compound, symmetry, theory, shear modulus [GPa], elastic modulus [GPa]
BiSnCo2VTi, "P-4m2, #115", r2SCAN, 62, 163